Computed values

LaIrP2 (R-3m, #166); r²SCAN; threshold photon energy ħω_ib for interband absorption 0.37 eV; opaque-surface solar absorptance α_sol 51 %; T_vis of a 10 nm film 25 %; width of the energy range where the principal components of Re ε differ in sign 0.00 eV; average interband dielectric loss factor ε″ over the 800–2500 nm band 19
Na2CeO3 (C2/m, #12); r²SCAN; average Bader volume per Na atom 8.6 Å^3; average Bader volume per Ce atom 15.9 Å^3; average Bader volume per O atom 17.4 Å^3
NaAg3F6 (Amm2, #38); r²SCAN; minimum silver–fluorine bond distance d_min 2.05 Å; minimum sodium–fluorine bond distance d_min 2.44 Å
CaPd3Ga2 (P6/mmm, #191); r²SCAN; width of the energy range where the principal components of Re ε differ in sign 0.00 eV; average interband dielectric loss factor ε″ over the 800–2500 nm band 34
PrBS3 (Pna2_1, #33); r2SCAN shifted to the HSE06 gap; refractive index n (λ → ∞) 2.45; optical permittivity ε_opt 5.99; index of refraction at 589 nm 2.58; long-wavelength Δn 0.110; Δn(589 nm) 0.129; Abbe number Vd 14
Ag4IBr2Cl (I-42m, #121); r2SCAN+rVV10; formation enthalpy -0.39 eV atom⁻¹
VNi15In4 (P4/mmm, #123); r²SCAN; number of 3d electrons per vanadium atom in filled states 3.9; V 3d-band center vs. EF (occupied states) -2.74 eV; number of 3d electrons per nickel atom in filled states 8.9; Ni 3d-band center vs. EF (occupied states) -1.83 eV; number of 5s electrons per indium atom in filled states 1.3; In 5s-band center vs. EF (occupied states) -6.71 eV
InTe2 (Cmcm); r2SCAN+rVV10; L* 77; colour parameter a* -1; CIE b* -1; chroma in the CIE L*a*b* colour space 1
V2Ni5Pt2 (P-1, #2); r²SCAN; ωp 2.19 eV; rms electron group velocity at EF 1.58 ×10⁵ m/s; product of electrical resistivity ρ and carrier mean free path λ 18.0 ×10⁻¹⁶ Ω m²; smallest intraband plasma frequency 2.05 eV; Drude plasma energy (maximum over directions) 2.31 eV; ρλ product along the best axis 16.2 ×10⁻¹⁶ Ω m²
MgCdS2 (P3m1); r2SCAN + SOC; energy separation of the spin-split valence bands 0.00 meV; spin splitting of the conduction band 0.00 meV
Ba2PbAs2O6 (R-3m, #166); HSE06; calculated band gap 3.72 eV
Na2CuCdF6 (P2_1/c, #14); r2SCAN+U; number of 3d electrons per copper atom in filled states 9.1; barycentre of the filled part of the Cu 3d band referenced to the valence band edge Ev -2.90 eV; number of 4d electrons per cadmium atom in filled states 9.9; barycentre of the filled part of the Cd 4d band referenced to the valence band edge Ev -5.82 eV; number of 2p electrons per fluorine atom in filled states 5.8; barycentre of the filled part of the F 2p band referenced to the valence band edge Ev -2.76 eV
Li2TlIO6 (R3); r2SCAN shifted to the HSE06 gap; calculated absorption edge offset above Eg 0.58 eV; direct optical absorption onset E_onset at 10 μm⁻¹ 3.75 eV; direct contribution to the absorption coefficient at 589 nm 0.00 per μm; photovoltaic efficiency limit of a 0.5 μm film from direct optical transitions 5.3 %
Na2TcBr6 (P2_1/c, #14); r2SCAN+rVV10; splitting between the top valence band and the next same-spin band 0.00 eV
Sr2MgNi4Ge3 (P-4m2, #115); r²SCAN; width of the energy range where the principal components of Re ε differ in sign 0.00 eV; average interband dielectric loss factor ε″ over the 800–2500 nm band 30
Ca5Bi3 (P63/mcm); r2SCAN+rVV10; Fermi-level density of states g(EF) in the presence of SOC 0.10 per eV per atom